First-principles data

compound	space group	case	theory	remark	result
C26H18Br2Cl2CuN4O6S2	P-1, no. 2	-	r2SCAN+rVV10	-	net spin moment 0.0 Bohr magnetons per atom
ordered Hf0.75Zr0.25Ru	Pmmm, no. 47	-	DFT (r2SCAN)	-	elastic modulus c44 144 GPa; elastic modulus c55 82.6 GPa; elastic modulus c66 82.8 GPa
Pt3InSb2	Cmcm	121Sb Mössbauer spectrum	DFT (r2SCAN)	-	Sb IS vs. InSb 0.19 mm/s; Sb quadrupole coupling constant 0.25 mm/s
Sc3Ru	Immm	-	DFT (r2SCAN)	-	first-neighbor distance r(Sc–Ru) 2.62 Å
ScPTe	Pnma, no. 62	-	hybrid DFT (HSE06)	-	calculated minimum vertical gap between the valence and conduction bands 0.10 eV; calculated band gap in the presence of spin-orbit coupling 0.08 eV; calculated lowest direct bandgap including spin-orbit interaction 0.08 eV
Sr2Cu2In	Immm	-	DFT (r2SCAN)	-	elastic modulus c11 70.5 GPa; elastic modulus c12 40.6 GPa; elastic modulus c13 34.4 GPa; elastic modulus c22 58.9 GPa; elastic modulus c23 22.4 GPa; elastic modulus c33 62.0 GPa
Ca3Y3ScSe8	R-3m	-	r2SCAN+rVV10	-	small-sphere absorption in water over the 400–700 nm range 2.3 μm²/μm³; small-sphere absorption in water over the 700–1350 nm range 20 μm²/μm³
LaPt2Ag2	I4/mmm	-	DFT (r2SCAN)	-	average Bader volume of La 20.6 Å³; average Bader volume of Pt 23.3 Å³; average Bader volume of Ag 18.5 Å³
Hf3CoNi2Al3	P-62m, no. 189	-	DFT (r2SCAN)	-	formation energy per atom -0.6 eV per atom
SrCu6Sn6	Immm	-	DFT (r2SCAN)	-	number of electrons in occupied 3d states per Cu atom 9.8; barycentre of the filled part of the Cu 3d band referenced to the Fermi energy -3.45 eV; number of electrons in occupied 5s states per Sn atom 1.6; barycentre of the filled part of the Sn 5s band referenced to the Fermi energy -7.45 eV; number of electrons in occupied 5p states per Sn atom 3.0; barycentre of the filled part of the Sn 5p band referenced to the Fermi energy -3.60 eV
Sc2PTe	R-3m, no. 166	-	DFT (r2SCAN)	-	optical dielectric constant (real part, 633 nm) 6.6; imaginary part of the dielectric constant at a wavelength of 633 nm 10
Sc2WMoC3	Cm, no. 8	-	DFT (r2SCAN)	-	ρλ along the worst axis 38.5 ×10⁻¹⁶ Ω m²
C13H11BrF3NO4	P-1, no. 2	-	r2SCAN+rVV10	-	splitting of the top two valence bands 0.15 eV
ZrTi5Co6	Cmmm, no. 65	-	DFT (r2SCAN)	-	average QTAIM charge of Zr 1.36 e; average QTAIM charge of Ti 1.31 e; average QTAIM charge of Co -1.32 e
Tl3SnV2F9	P-3m1	119Sn Mössbauer spectrum	DFT (r2SCAN)	-	Sn Mössbauer isomer shift with respect to CaSnO3 or SnO2 4.45 mm/s; quadrupole splitting ΔEQ of Sn 0.18 mm/s; zz component of the Sn electric-field-gradient tensor in its principal axis system -2.21 ×10²¹ V/m²; tin electric field gradient (EFG) asymmetry parameter 0.00
MgIn2Po4	I-42m, no. 121	-	r2SCAN+rVV10	-	calculated band gap Eg 0.3 eV
Sc6MgHf	P4/mmm	-	DFT (r2SCAN)	-	bulk modulus 57 GPa
NaLiGe4O9	Pca2_1, no. 29	-	DFT (r2SCAN)	-	average Bader volume of Na 9.4 Å³; average Bader volume of Li 2.8 Å³; average Bader volume of Ge 7.1 Å³; average Bader volume of O 14.8 Å³
SrIr2Sn2	I4/mmm, no. 139	-	DFT (r2SCAN)	-	L* 78; colour parameter a* -3; colour coordinate b* 3; chroma in the CIE L*a*b* colour space 4
PdPtS2	Pmmm, no. 47	-	DFT (r2SCAN)	-	DOS effective mass md* of the conduction band 0.89 m_0; effective density of states in the conduction band at 300 K 2.1e+19 cm⁻³; energy offset of the second conduction band from the first 1.74 eV; hole effective mass mh* 0.67 m_0; mh* (DOS) 1.7 m_0; effective density of states in the valence band at 300 K 5.3e+19 cm⁻³
Ti4V2C3As3	C2/c, no. 15	-	DFT (r2SCAN)	-	ρλ along the worst axis 20.8 ×10⁻¹⁶ Ω m²
KSb3O4Br2	Amm2	-	DFT (r2SCAN)	-	hole mass along the b-axis 0.80 m_0; hole effective mass along the c axis 1.7 m_0; hole mass along the a-axis 18 m_0
Na3B3O4(OH)4	Cc	-	DFT (r2SCAN)	-	DOS effective mass md* of the conduction band 0.55 m_0; effective density of states in the conduction band at 300 K 1e+19 cm⁻³; energy offset of the second conduction band from the first 2.12 eV; hole effective mass mh* 14 m_0; mh* (DOS) 16 m_0; effective density of states in the valence band at 300 K 1.5e+21 cm⁻³
La5Pd5Pt2	C2/m, no. 12	-	DFT (r2SCAN)	-	average Bader volume of La 22.1 Å³; average Bader volume of Pd 25.4 Å³; average Bader volume of Pt 25.5 Å³
BaAuIn3	I4mm, no. 107	-	DFT (r2SCAN)	-	elastic modulus c11 86.0 GPa; elastic modulus c12 21.1 GPa; elastic modulus c13 44.7 GPa; elastic modulus c33 80.0 GPa; elastic modulus c44 28.8 GPa; elastic modulus c66 22.7 GPa
SmMoO4F	P2_1/c, no. 14	-	DFT (r2SCAN)	-	ratio of bulk to shear moduli (K/G) 2.39; longitudinal acoustic velocity 5.00 km/s; vt 2.59 km/s; mean sound speed 2.90 km/s; Debye temperature θD 352 K; minimum lattice contribution to the thermal conductivity 0.94 W/mK
K3Mg2PaS6	C2/m, no. 12	-	r2SCAN shifted to the HSE06 gap	-	direct optical absorption onset E_onset at 1 μm⁻¹ 3.68 eV; calculated absorption onset energy minus bandgap 0.26 eV; direct optical absorption onset E_onset at 10 μm⁻¹ 3.86 eV; α_dir(589 nm) 0.00 per μm; ideal solar cell efficiency for a 0.5 μm thick absorber with direct absorption only 0.7 %
Sr8GaAl2	C2/m, no. 12	-	DFT (r2SCAN)	metallic, and in good metals electrons carry most of the heat	ratio of bulk to shear moduli (K/G) 1.45; longitudinal acoustic velocity 3.47 km/s; vt 2.08 km/s; mean sound speed 2.30 km/s; Debye temperature θD 201 K; minimum lattice contribution to the thermal conductivity 0.37 W/mK
Ca3ZnIn3	C2/m, no. 12	-	DFT (r2SCAN)	-	first-neighbor distance r(Zn–In) 2.69 Å; In–In nearest-neighbor distance 2.92 Å; first-neighbor distance r(Ca–In) 3.25 Å
NaNi3O6	C2/m, no. 12	-	r2SCAN+U	-	number of electrons in occupied 3d states per Ni atom 8.0; occupied Ni 3d band center relative to the valence band maximum -3.94 eV; number of electrons in occupied 2p states per O atom 4.9; occupied O 2p band center relative to the valence band maximum -3.48 eV
Sr2GdCu2NbO8	I4/mcm, no. 140	-	DFT (r2SCAN)	-	formation energy per atom -2.6 eV per atom
BaMg2MnH8	P-3m1	-	r2SCAN shifted to the HSE06 gap	-	n(E ⊥ c) at 589 nm 2.03; n (E ∥ c, λ = 589 nm) 2.02